First-principles data

* AuAg intermetallic, (11-20)-cut slab, about 9 Å thick ({110} on the underlying cubic axes), with Pd for the outermost Ag: GGA-PBEsol work function Φ 4.90 eV
* Ag4OF (P2/m): GGA-PBEsol cell volume per atom 14.0 Å³ per atom
* Zn4S3O (P-43m): PET-OMAD-S+D3(BJ) (machine-learned potential) Debye temperature ΘD from the average sound velocity 350.7 K
* SiSn (F-43m), (110) surface, 6.4 Å film, hydrogen-capped: GGA-PBEsol (remark: doubtful: it includes the strain energy of another functional's geometry) E_surf with the bulk solid and H2 molecules as reference states 0.296 J m-2
* indium gallium aluminum arsenide (In3GaAlAs5) (R3m), (11-20)-oriented surface, 8.4 Å film: TPSS calculated minimum direct band gap 1.239 eV
* rubidium potassium fluoride (Rb2KF3) (C2/c): GGA-PBEsol shear modulus (VRH average) 15.41 GPa, Young's modulus E in the Hill approximation 39.45 GPa, frequency of the highest optical mode at Γ in the computed cell 247.8 cm^-1, mixing energy relative to KF and RbF in the Fm-3m structure 5.560 meV per atom, isotropic Poisson ratio (VRH) 0.280, polycrystalline longitudinal sound velocity 3.783 km/s
* Fe2PtPd intermetallic (Pmmm), (110)-oriented surface, 6.6 Å film: EAM (force field) surface energy per unit area 2.00 J m-2
* In5GaAl3Sb3As6 (P31m): PET-OMAD-S (machine-learned potential) shear modulus (VRH average) 26.02 GPa, Young's modulus E in the Hill approximation 67.09 GPa, frequency of the highest optical mode at Γ in the computed cell 313.6 cm^-1, mixing energy relative to Ga2AlSbAs2 and In2AlSbAs2 in the P3m1 structure -3.865 meV per atom
* GeO2 (germanium dioxide) (I4_1/amd), (001)-oriented surface, 6.8 Å film: GGA-PBE work function Φ 6.90 eV [experiment: GeO2 (rutile, P42/mnm): work function = 5.5 eV]
* GaSe (P63/mmc): MS2 (remark: doubtful) average electron speed at the Fermi level 6.876 10⁵ m/s
* In2Ga2PAs2Sb (Pm): GGA-PBEsol cell volume per atom 26.1 Å³ per atom
* rhombohedral bismuth selenide (R-3m), two-dimensional structure, 1 layer: r2SCAN+D3(BJ) harmonic mean of the directional hole effective masses 0.682 m0
* W2Mo2SSe7 (Pm), neutral Mo monovacancy (V_Mo) (next to 6 Se), 24-atom cell: GFN1-xTB (tight binding) (remark: doubtful: it relaxed to a cell whose proportions differ from the given one's by over 8%) calculated occupied-unoccupied gap 0.000 eV
* ZnO, (10-10) film, about 11 Å thick: GGA-PBE calculated Eg 0.91 eV
* ordered CdS0.5Se0.5 (100) (Pmn2_1), 8.3 Å film: DFT-LDA EA 4.49 eV
* ordered Ga0.5Al0.5N (P3m1), Zn dopant on an Al site (Zn_Al) (site 2 of 3), 16.7% Zn: r2SCAN meta-GGA lattice constant a 3.139 angstrom, unit-cell parameter c 15.48 angstrom, mean distance between the dopant and its 4 nearest neighbours 1.988 angstrom, volume change per atom 0.939 %
* Ru (Fm-3m), (001) surface, 13.2 Å film: DFT-LDA work function Φ 4.98 eV [experiment: Ru (P63/mmc): work function = 5.52 eV ((001) face)]
* Si4CGe3 (010) (Cm), 7.3 Å film: GGA-PBEsol DOS within ~0.2 eV of EF 0.210 states/eV per atom
* YNbO4 (yttrium niobate) (P2/c), (010)-oriented surface, 10.8 Å film: GGA-PBEsol surface energy per unit area 1.44 J m-2
* ordered Cd0.5Zn0.5Te, (110)-cut slab, about 9 Å thick, with Se for the outermost Te: GGA-PBEsol calculated Eg 1.26 eV
* indium gallium aluminum arsenide (In2GaAlAs4) (Cm), (010)-oriented surface, 4.2 Å film: GGA-PBE ionisation energy 5.25 eV
* CsCl (cesium chloride) (Pm-3m), (110)-oriented surface, 8.4 Å film: GGA-PBE ionisation energy 5.40 eV [experiment: CsCl (Pm-3m): ionisation energy = 7.71 eV (photoelectric threshold)]
* magnesium zinc oxide (Mg2ZnO3) (Immm): HSE06 hybrid DFT calculated Eg 4.47 eV
* Zr2CN (110) (P4/mmm), 4.6 Å film: GGA-PBEsol mean NN distance 2.203 angstrom, slab thickness d between the centres of the outermost atoms 2.295 angstrom, shortest interatomic contact 2.176 angstrom
* Pb3S2Se (Immm), (010) surface, 9.0 Å film: DFT-LDA ionisation energy 4.65 eV
* Zr2Al intermetallic (I4/mcm), neutral C interstitial (C_i), 24-atom cell, Al-rich: GGA-PBE energy of formation -0.43 eV
* ordered GaSe0.75S0.25 (P3m1), neutral Se monovacancy (V_Se) (site 2 of 3), under -2.4% of biaxial strain in the (0001) plane, 32-atom cell: PBE+D3(BJ) calculated largest Eg near the Fermi energy 0.542 eV, calculated occupied-unoccupied gap 0.542 eV
* copper titanium sulfide (Cu4TiS4) (I-42m), (001)-oriented surface, 20.9 Å film: GGA-PBEsol EA 4.70 eV
* MgIn2Se4 (R-3m), sheet, 2 layers: PBE+D3(BJ) cleavage energy 0.30 J m-2
* MoWO6 (P4mm): r2SCAN meta-GGA (remark: doubtful: the cell and its end members may not have kept one structure) mixing energy relative to WO3 and MoO3 in the P4/nmm structure 3.086 meV per atom
* ScOs2 intermetallic (P6_3/mmc): GGA-PBE calculated Eg 0.00 eV [experiment: band gap = 0 eV (C14, a metal, no gap)]
* RuCu2Al6 (P-3m1), Pd substituting for Cu, 1 in 8: revTPSS (remark: doubtful: it includes the strain energy of another functional's geometry) substitutional energy -1.23 eV